First-principles data

ordered ScSb₀.₈As₀.₂ (space group I4/mmm), 121Sb Mössbauer spectrum by DFT (r2SCAN) → mean IS (vs. InSb) 1.26 mm/s
NbSbO4 (space group P-1), 121Sb Mössbauer spectrum by DFT (r2SCAN) → mean IS (vs. InSb) -6.21 mm/s
lanthanum rhodium antimonide LaRh₃Sb₂ (space group C2/m), 121Sb Mössbauer spectrum by DFT (r2SCAN) → mean IS (vs. InSb) 2.11 mm/s
titanium manganese antimonide Ti₂Mn₃Sb₂ (space group R3m), 121Sb Mössbauer spectrum by DFT (r2SCAN) → mean IS (vs. InSb) 2.69 mm/s
scandium nickel antimonide ScNi₂Sb₂ (space group P4/nmm), 121Sb Mössbauer spectrum by DFT (r2SCAN) → mean IS (vs. InSb) 1.38 mm/s
SrSbSe₃ (space group P2₁2₁2₁), 121Sb Mössbauer spectrum by r2SCAN+rVV10 → mean IS (vs. InSb) -5.69 mm/s
barium scandium palladium antimonide Ba₂ScPd₄Sb₃ (space group P4̄m2), 121Sb Mössbauer spectrum by DFT (r2SCAN) → mean IS (vs. InSb) 1.39 mm/s
gold antimonide AuSb₅ (space group C2/m), 121Sb Mössbauer spectrum by r2SCAN+rVV10 → mean IS (vs. InSb) -2.25 mm/s
strontium yttrium palladium antimonide Sr₂YPd₄Sb₃ (space group P4̄m2), 121Sb Mössbauer spectrum by DFT (r2SCAN) → mean IS (vs. InSb) 1.55 mm/s
CsKSb₂O₄ (space group C2), 121Sb Mössbauer spectrum by DFT (r2SCAN) → mean IS (vs. InSb) -0.86 mm/s
lanthanum bismuth antimonide La₈Bi₃Sb₃ (space group C2), 121Sb Mössbauer spectrum by r2SCAN+rVV10 → mean IS (vs. InSb) 1.27 mm/s
La6Sb3Te2Se (space group C2/m), 121Sb Mössbauer spectrum by r2SCAN+rVV10 → mean IS (vs. InSb) 1.19 mm/s
strontium palladium antimonide Sr₂Pd₃Sb₃ (space group Immm), 121Sb Mössbauer spectrum by r2SCAN+rVV10 → mean IS (vs. InSb) 1.15 mm/s
CuScSb2S5 (space group Cmc21), 121Sb Mössbauer spectrum by r2SCAN+rVV10 → mean IS (vs. InSb) -5.69 mm/s
Y₆GeSb₃Se₂ (space group C2/m), 121Sb Mössbauer spectrum by r2SCAN+rVV10 → mean IS (vs. InSb) 1.57 mm/s
strontium indium antimonide Sr₁₁InSb₉ (space group Iba2), 121Sb Mössbauer spectrum by r2SCAN+rVV10 → mean IS (vs. InSb) 0.88 mm/s
Pd3Sb2Se2 (space group C2/m), 121Sb Mössbauer spectrum by DFT (r2SCAN) → mean IS (vs. InSb) -3.04 mm/s
KSbF4 (space group Pmmn), 121Sb Mössbauer spectrum by DFT (r2SCAN) → mean IS (vs. InSb) -5.71 mm/s
LiLaAmSbO₆ (space group P1̄), 121Sb Mössbauer spectrum by DFT (r2SCAN) → mean IS (vs. InSb) 8.05 mm/s
manganese antimonide MnSb (space group Pmma), 121Sb Mössbauer spectrum by DFT (r2SCAN) → mean IS (vs. InSb) -0.95 mm/s
barium calcium tin antimonide BaCaSnSb₂ (space group Cmc2₁), 121Sb Mössbauer spectrum by r2SCAN+rVV10 → mean IS (vs. InSb) 0.41 mm/s
FeV₃Sb₂(PO₄)₆ (space group P1), 121Sb Mössbauer spectrum by DFT (r2SCAN) → mean IS (vs. InSb) -8.58 mm/s
ordered Ga₀.₂Al₀.₈Sb (space group Imm2), 121Sb Mössbauer spectrum by r2SCAN+rVV10 → mean IS (vs. InSb) 1.32 mm/s
ZrTiSbAs (space group P6̄m2), 121Sb Mössbauer spectrum by DFT (r2SCAN) → mean IS (vs. InSb) 1.23 mm/s